First-principles data

Q: What does HSE06 give for CrO8RbS2 (space group #147)?
A: The computed E_gap is 5.0 eV.

Q: What does rev-vdW-DF2 give for Sn2TiS6 (space group P-31m)?
A: The computed E_gap is 0.0 eV.

Task: estimate the HSE12s result for CrB-type ScSi.
Answer: computed E_gap 0.0 eV
Experiment gives it a band gap of 0 eV (metallic, no gap).

Q: What does r²SCAN give for Mg3Y2Co2 (space group Cmmm) (+2.4% shear strain between [100] and [010])?
A: The computed E_gap is 0.0 eV.